Relaxed structures from a DFT study of Be on C's site next to Mg on C's site in C (Fd-3m)

They can include metastable forms, forms that only their symmetry keeps from distorting, and reference structures, such as a clean host or a free molecule. Many lattices were held, and may come from another functional. Learned potentials proposed many of the starting structures, and made any amorphous part.

A supercell with the defect (1 Be, 214 C and 1 Mg atoms, net moment 2 μB), relaxed in HSE06:
216
Lattice="0 0 10.6793 0 -10.6793 0 10.6793 0 0" pbc="T T T"
C 4.068 -6.738 0.348
C 0.442 -10.238 0.445
C 4.006 -10.237 0.442
C 7.569 -10.239 0.443
C 2.223 -8.459 0.443
C 5.808 -8.478 0.435
C 9.334 -8.466 0.444
C 0.422 -6.694 0.438
C 7.567 -6.676 0.442
C 5.789 -4.892 0.443
C 9.343 -4.895 0.445
C 4.024 -3.092 0.438
C 7.568 -3.112 0.444
C 2.225 -1.333 0.445
C 5.796 -1.324 0.444
C 9.338 -1.329 0.446
C 0.434 -3.104 0.454
Mg 2.554 -5.223 0.772
C 3.111 -9.35 1.331
C 6.685 -9.355 1.332
C 10.222 -9.356 1.336
C 1.308 -7.59 1.344
C 4.93 -7.6 1.305
C 8.452 -7.567 1.334
C 6.68 -5.781 1.331
C 10.226 -5.784 1.334
C 4.92 -3.978 1.344
C 8.454 -4.003 1.335
C 3.114 -2.216 1.334
C 6.686 -2.213 1.336
C 10.217 -2.207 1.336
C 1.333 -0.444 1.335
C 4.897 -0.443 1.334
C 8.453 -0.443 1.335
C 1.219 -3.889 1.442
Be 3.652 -6.321 1.872
C 2.222 -10.237 2.226
C 5.788 -10.236 2.224
C 9.338 -10.238 2.226
C 0.424 -8.473 2.222
C 4.004 -8.476 2.224
C 7.566 -8.457 2.224
C 5.806 -6.674 2.224
C 9.34 -6.676 2.226
C 0.422 -4.888 2.244
C 7.567 -4.892 2.226
C 2.218 -3.092 2.244
C 5.803 -3.094 2.222
C 9.338 -3.11 2.229
C 0.44 -1.328 2.229
C 4.006 -1.331 2.226
C 7.568 -1.329 2.225
C 2.127 -6.737 2.287
C 4.067 -4.797 2.287
C 1.326 -9.352 3.117
C 4.897 -9.348 3.117
C 8.453 -9.346 3.116
C 3.085 -7.6 3.15
C 6.679 -7.567 3.117
C 10.226 -7.567 3.118
C 1.308 -5.794 3.14
C 4.93 -5.754 3.15
C 8.452 -5.784 3.117
C 3.124 -3.978 3.14
C 6.683 -3.996 3.117
C 10.213 -4 3.135
C 1.331 -2.203 3.135
C 4.898 -2.216 3.117
C 8.453 -2.22 3.118
C 3.114 -0.443 3.117
C 6.676 -0.443 3.116
C 10.23 -0.443 3.118
C 0.44 -10.237 4.008
C 4.004 -10.236 4.007
C 7.564 -10.234 4.005
C 2.215 -8.478 4.028
C 5.784 -8.454 4.004
C 9.34 -8.456 4.006
C 0.424 -6.672 4.023
C 4.004 -6.674 4.026
C 7.566 -6.674 4.007
C 2.223 -4.893 4.009
C 5.808 -4.885 4.028
C 9.334 -4.894 4.016
C 0.441 -3.111 4.013
C 4.002 -3.094 4.023
C 7.567 -3.11 4.008
C 2.224 -1.324 4.016
C 5.786 -1.33 4.006
C 9.344 -1.334 4.007
C 3.112 -9.355 4.905
C 6.674 -9.344 4.894
C 10.231 -9.345 4.895
C 1.326 -7.567 4.903
C 4.897 -7.567 4.899
C 8.453 -7.566 4.896
C 3.111 -5.781 4.901
C 6.685 -5.782 4.905
C 10.222 -5.786 4.906
C 1.333 -4.003 4.899
C 4.897 -3.996 4.902
C 8.452 -4.002 4.901
C 3.116 -2.213 4.906
C 6.675 -2.222 4.895
C 10.232 -2.223 4.9
C 1.332 -0.442 4.901
C 4.896 -0.443 4.896
C 8.454 -0.444 4.896
C 2.223 -10.239 5.789
C 5.785 -10.234 5.784
C 9.343 -10.235 5.785
C 0.44 -8.458 5.787
C 4.004 -8.457 5.786
C 7.564 -8.455 5.784
C 2.222 -6.676 5.787
C 5.787 -6.674 5.786
C 9.338 -6.675 5.788
C 0.442 -4.894 5.788
C 4.006 -4.891 5.787
C 7.569 -4.893 5.789
C 2.225 -3.112 5.787
C 5.788 -3.11 5.787
C 9.345 -3.113 5.788
C 0.444 -1.335 5.788
C 4.006 -1.329 5.788
C 7.566 -1.334 5.785
C 1.332 -9.351 6.672
C 4.896 -9.345 6.673
C 8.454 -9.346 6.674
C 3.114 -7.567 6.672
C 6.676 -7.566 6.673
C 10.23 -7.568 6.673
C 1.333 -5.785 6.674
C 4.897 -5.784 6.672
C 8.453 -5.785 6.673
C 3.115 -4.002 6.674
C 6.681 -4.002 6.672
C 10.234 -4.004 6.676
C 1.334 -2.224 6.676
C 4.898 -2.22 6.672
C 8.456 -2.224 6.676
C 3.115 -0.443 6.673
C 6.676 -0.444 6.674
C 10.233 -0.447 6.676
C 0.444 -10.238 7.564
C 4.006 -10.238 7.558
C 7.566 -10.235 7.563
C 2.224 -8.466 7.554
C 5.786 -8.456 7.56
C 9.344 -8.457 7.563
C 0.44 -6.679 7.558
C 4.006 -6.676 7.56
C 7.568 -6.675 7.558
C 2.225 -4.895 7.563
C 5.796 -4.894 7.554
C 9.338 -4.896 7.558
C 0.447 -3.116 7.567
C 4.009 -3.11 7.558
C 7.568 -3.113 7.564
C 2.226 -1.329 7.558
C 5.787 -1.334 7.563
C 9.346 -1.336 7.566
C 3.116 -9.356 8.442
C 1.331 -7.585 8.433
C 4.898 -7.567 8.446
C 8.453 -7.568 8.449
C 3.114 -5.784 8.446
C 6.686 -5.786 8.442
C 10.217 -5.786 8.437
C 4.915 -4 8.433
C 3.116 -2.207 8.437
C 4.898 -0.443 8.449
C 6.675 -9.345 8.451
C 10.232 -9.35 8.452
C 1.339 -4.008 8.455
C 8.456 -4.004 8.454
C 6.68 -2.223 8.452
C 10.237 -2.227 8.456
C 1.335 -0.447 8.454
C 8.456 -0.446 8.453
C 2.225 -10.237 9.341
C 5.788 -10.237 9.339
C 9.345 -10.238 9.343
C 0.441 -8.463 9.341
C 4.003 -8.473 9.323
C 7.567 -8.458 9.339
C 2.218 -6.694 9.322
C 5.803 -6.672 9.323
C 9.338 -6.679 9.339
C 0.434 -4.904 9.334
C 4.024 -4.888 9.322
C 7.568 -4.894 9.341
C 2.234 -3.104 9.334
C 5.793 -3.111 9.34
C 9.347 -3.116 9.346
C 0.447 -1.338 9.346
C 4.009 -1.328 9.339
C 7.568 -1.335 9.343
C 1.219 -5.892 10.119
C 3.222 -3.888 10.119
C 4.898 -9.352 10.226
C 8.452 -9.351 10.231
C 1.333 -9.349 10.233
C 3.124 -7.59 10.208
C 6.683 -7.567 10.226
C 10.213 -7.585 10.23
C 4.92 -5.794 10.208
C 8.454 -5.785 10.232
C 6.679 -4.003 10.233
C 10.234 -4.008 10.238
C 1.339 -2.225 10.238
C 4.915 -2.203 10.23
C 8.456 -2.224 10.234
C 3.115 -0.444 10.232
C 6.681 -0.442 10.231
C 10.234 -0.447 10.234
